formula, space group, functional, result
Ba2In3Sn2, C2/m, DFT-r2SCAN, Ba-site Vzz 4.51 ×10²¹ V/m²; asymmetry parameter of the electric field gradient at Ba 0.47; size of the Ba NMR quadrupolar coupling CQ 25.8 MHz; maximum barium nuclear quadrupole resonance (NQR) frequency 13.3 MHz; Sn-site Vzz -9.55 ×10²¹ V/m²; asymmetry parameter of the electric field gradient at Sn 0.40
Sr2Rh4SbAs3, P-4m2, DFT-r2SCAN, Sr-site Vzz 1.36 ×10²¹ V/m²; asymmetry parameter of the electric field gradient at Sr 0.77; size of the Sr NMR quadrupolar coupling CQ 10.1 MHz; maximum strontium nuclear quadrupole resonance (NQR) frequency 1.59 MHz; Sb-site Vzz -21.8 ×10²¹ V/m²; asymmetry parameter of the electric field gradient at Sb 0.00
Pt2Se3S, P-3m1, r2SCAN+rVV10, Se-site Vzz -6.53 ×10²¹ V/m²; asymmetry parameter of the electric field gradient at Se 0.07; S-site Vzz -7.47 ×10²¹ V/m²; asymmetry parameter of the electric field gradient at S 0.00; size of the S NMR quadrupolar coupling CQ 12.5 MHz; maximum sulfur nuclear quadrupole resonance (NQR) frequency 6.27 MHz
HgGaAlSe4, I-4, r2SCAN+rVV10, Ga-site Vzz 1.45 ×10²¹ V/m²; asymmetry parameter of the electric field gradient at Ga 0.00; size of the Ga NMR quadrupolar coupling CQ 5.99 MHz; maximum gallium nuclear quadrupole resonance (NQR) frequency 3.00 MHz; Al-site Vzz -0.58 ×10²¹ V/m²; asymmetry parameter of the electric field gradient at Al 0.00
RbLiThO3, Cmcm, DFT-r2SCAN, Rb-site Vzz 3.30 ×10²¹ V/m²; asymmetry parameter of the electric field gradient at Rb 0.25; size of the Rb NMR quadrupolar coupling CQ 10.7 MHz; maximum rubidium nuclear quadrupole resonance (NQR) frequency 5.39 MHz; Li-site Vzz -0.174 ×10²¹ V/m²; asymmetry parameter of the electric field gradient at Li 0.50
BaMgIn2Al, I-4m2, DFT-r2SCAN, Ba-site Vzz 4.08 ×10²¹ V/m²; asymmetry parameter of the electric field gradient at Ba 0.00; size of the Ba NMR quadrupolar coupling CQ 23.3 MHz; maximum barium nuclear quadrupole resonance (NQR) frequency 11.6 MHz; Mg-site Vzz -1.20 ×10²¹ V/m²; asymmetry parameter of the electric field gradient at Mg 0.00
SrMgPt2Al2, P-3m1, DFT-r2SCAN, Sr-site Vzz -5.54 ×10²¹ V/m²; asymmetry parameter of the electric field gradient at Sr 0.00; size of the Sr NMR quadrupolar coupling CQ 40.8 MHz; maximum strontium nuclear quadrupole resonance (NQR) frequency 6.81 MHz; Mg-site Vzz 0.95 ×10²¹ V/m²; asymmetry parameter of the electric field gradient at Mg 0.00
YFe2Co, R-3m, DFT-r2SCAN, Fe-site Vzz -5.46 ×10²¹ V/m²; asymmetry parameter of the electric field gradient at Fe 0.30
RbTl2InCl4, P2/m, r2SCAN+rVV10, Rb-site Vzz -0.33 ×10²¹ V/m²; asymmetry parameter of the electric field gradient at Rb 0.80; size of the Rb NMR quadrupolar coupling CQ 1.05 MHz; maximum rubidium nuclear quadrupole resonance (NQR) frequency 0.580 MHz; In-site Vzz -0.24 ×10²¹ V/m²; asymmetry parameter of the electric field gradient at In 0.51
MgHf(SO4)3, R3c, DFT-r2SCAN, Mg-site Vzz 0.107 ×10²¹ V/m²; asymmetry parameter of the electric field gradient at Mg 0.00; size of the Mg NMR quadrupolar coupling CQ 0.513 MHz; maximum magnesium nuclear quadrupole resonance (NQR) frequency 0.154 MHz; Hf-site Vzz 3.03 ×10²¹ V/m²; asymmetry parameter of the electric field gradient at Hf 0.00
Cd4Te2SeS, I-42m, r2SCAN+rVV10, Cd-site Vzz -1.64 ×10²¹ V/m²; asymmetry parameter of the electric field gradient at Cd 0.24; Te-site Vzz 8.42 ×10²¹ V/m²; asymmetry parameter of the electric field gradient at Te 0.00; Se-site Vzz -7.26 ×10²¹ V/m²; asymmetry parameter of the electric field gradient at Se 0.00
NaTlTcBr6, P-31c, r2SCAN+rVV10, Na-site Vzz 0.30 ×10²¹ V/m²; asymmetry parameter of the electric field gradient at Na 0.04; size of the Na NMR quadrupolar coupling CQ 0.757 MHz; maximum sodium nuclear quadrupole resonance (NQR) frequency 0.379 MHz; Tl-site Vzz -0.27 ×10²¹ V/m²; asymmetry parameter of the electric field gradient at Tl 0.30
TiRh4Zn2Sn, P4/mmm, DFT-r2SCAN, Ti-site Vzz 0.27 ×10²¹ V/m²; asymmetry parameter of the electric field gradient at Ti 0.00; size of the Ti NMR quadrupolar coupling CQ 1.63 MHz; maximum titanium nuclear quadrupole resonance (NQR) frequency 0.348 MHz; Rh-site Vzz -2.68 ×10²¹ V/m²; asymmetry parameter of the electric field gradient at Rh 0.80
Tl5Ca3Cl12, P-62m, r2SCAN+rVV10, Ca-site Vzz -0.98 ×10²¹ V/m²; asymmetry parameter of the electric field gradient at Ca 0.82; size of the Ca NMR quadrupolar coupling CQ 0.963 MHz; maximum calcium nuclear quadrupole resonance (NQR) frequency 0.192 MHz
Mg4Pd5Bi, P4/mmm, DFT-r2SCAN, Bi-site Vzz -8.38 ×10²¹ V/m²; asymmetry parameter of the electric field gradient at Bi 0.00; size of the Bi NMR quadrupolar coupling CQ 85.5 MHz; maximum bismuth nuclear quadrupole resonance (NQR) frequency 14.2 MHz
Y4AlTe, Pnma, DFT-r2SCAN, Al-site Vzz -1.41 ×10²¹ V/m²; asymmetry parameter of the electric field gradient at Al 0.74; size of the Al NMR quadrupolar coupling CQ 5.01 MHz; maximum aluminum nuclear quadrupole resonance (NQR) frequency 1.38 MHz; Te-site Vzz -5.72 ×10²¹ V/m²; asymmetry parameter of the electric field gradient at Te 0.41
C4H5ON2Br, P-1, r2SCAN+rVV10, O-site Vzz 17.4 ×10²¹ V/m²; asymmetry parameter of the electric field gradient at O 0.50; size of the O NMR quadrupolar coupling CQ 10.8 MHz; maximum oxygen nuclear quadrupole resonance (NQR) frequency 3.10 MHz; Br-site Vzz 79.0 ×10²¹ V/m²; asymmetry parameter of the electric field gradient at Br 0.02
Y2RhPtGa4, Amm2, DFT-r2SCAN, Rh-site Vzz 4.10 ×10²¹ V/m²; asymmetry parameter of the electric field gradient at Rh 0.78
FrLiI2, P4/nmm, r2SCAN+rVV10, Fr-site Vzz 4.18 ×10²¹ V/m²; asymmetry parameter of the electric field gradient at Fr 0.00; Li-site Vzz -0.017 ×10²¹ V/m²; asymmetry parameter of the electric field gradient at Li 0.00; size of the Li NMR quadrupolar coupling CQ 0.017 MHz; maximum lithium nuclear quadrupole resonance (NQR) frequency 0.008 MHz
YScAu4Ga2, R-3m, DFT-r2SCAN, Y-site Vzz 0.11 ×10²¹ V/m²; asymmetry parameter of the electric field gradient at Y 0.00; Sc-site Vzz 0.11 ×10²¹ V/m²; asymmetry parameter of the electric field gradient at Sc 0.00; size of the Sc NMR quadrupolar coupling CQ 0.606 MHz; maximum scandium nuclear quadrupole resonance (NQR) frequency 0.130 MHz
K2LaPuO6, Fm-3m, r2SCAN+U, O-site Vzz 4.69 ×10²¹ V/m²; asymmetry parameter of the electric field gradient at O 0.00; size of the O NMR quadrupolar coupling CQ 2.90 MHz; maximum oxygen nuclear quadrupole resonance (NQR) frequency 0.871 MHz
Ca4AuGa, C2/c, DFT-r2SCAN, Ga-site Vzz 5.61 ×10²¹ V/m²; asymmetry parameter of the electric field gradient at Ga 0.42; size of the Ga NMR quadrupolar coupling CQ 23.2 MHz; maximum gallium nuclear quadrupole resonance (NQR) frequency 11.9 MHz
Sc3RuGa3Ge2, P-62m, DFT-r2SCAN, Ge-site Vzz -6.92 ×10²¹ V/m²; asymmetry parameter of the electric field gradient at Ge 0.00; size of the Ge NMR quadrupolar coupling CQ 32.8 MHz; maximum germanium nuclear quadrupole resonance (NQR) frequency 5.47 MHz
LaPdCuSi2, I-4m2, DFT-r2SCAN, Si-site Vzz 1.81 ×10²¹ V/m²; asymmetry parameter of the electric field gradient at Si 0.19
Pd5Au6Zn, Cmmm, DFT-r2SCAN, Zn-site Vzz 1.37 ×10²¹ V/m²; asymmetry parameter of the electric field gradient at Zn 0.12; size of the Zn NMR quadrupolar coupling CQ 4.04 MHz; maximum zinc nuclear quadrupole resonance (NQR) frequency 1.21 MHz
KTl2NpCl8, P2/m, r2SCAN+rVV10, K-site Vzz 1.56 ×10²¹ V/m²; asymmetry parameter of the electric field gradient at K 0.97; size of the K NMR quadrupolar coupling CQ 2.27 MHz; maximum potassium nuclear quadrupole resonance (NQR) frequency 1.30 MHz; Tl-site Vzz 12.6 ×10²¹ V/m²; asymmetry parameter of the electric field gradient at Tl 0.88
Ti6AgIn5, Cmmm, DFT-r2SCAN, Ag-site Vzz -8.99 ×10²¹ V/m²; asymmetry parameter of the electric field gradient at Ag 0.05
Nb3GaC2, P63/mmc, DFT-r2SCAN, Ga-site Vzz -13.6 ×10²¹ V/m²; asymmetry parameter of the electric field gradient at Ga 0.00; size of the Ga NMR quadrupolar coupling CQ 56.0 MHz; maximum gallium nuclear quadrupole resonance (NQR) frequency 28.0 MHz; C-site Vzz -0.15 ×10²¹ V/m²; asymmetry parameter of the electric field gradient at C 0.00
Cr2SnGeO8, C2/m, r2SCAN+U, Cr-site Vzz -6.12 ×10²¹ V/m²; asymmetry parameter of the electric field gradient at Cr 0.66; size of the Cr NMR quadrupolar coupling CQ 22.2 MHz; maximum chromium nuclear quadrupole resonance (NQR) frequency 11.9 MHz; Sn-site Vzz 6.90 ×10²¹ V/m²; asymmetry parameter of the electric field gradient at Sn 0.88
Y3AsTe3, P63/m, r2SCAN+rVV10, Y-site Vzz -2.60 ×10²¹ V/m²; asymmetry parameter of the electric field gradient at Y 0.96; As-site Vzz 4.47 ×10²¹ V/m²; asymmetry parameter of the electric field gradient at As 0.00; size of the As NMR quadrupolar coupling CQ 33.6 MHz; maximum arsenic nuclear quadrupole resonance (NQR) frequency 16.8 MHz
Bi5Rh2O12, C2/m, DFT-r2SCAN, Rh-site Vzz -5.12 ×10²¹ V/m²; asymmetry parameter of the electric field gradient at Rh 0.58
YPt2Ag, I4/mmm, DFT-r2SCAN, Y-site Vzz -5.77 ×10²¹ V/m²; asymmetry parameter of the electric field gradient at Y 0.00; Ag-site Vzz -11.7 ×10²¹ V/m²; asymmetry parameter of the electric field gradient at Ag 0.00